First-principles data

formula	theory	remark	formation energy (against CH4(g), NH3(g) and H2(g)) [eV]
CHNH on Ru(10-11)	RPBE//rev-vdW-DF2	the same calculation in rev-vdW-DF2 missed its lab check	1.03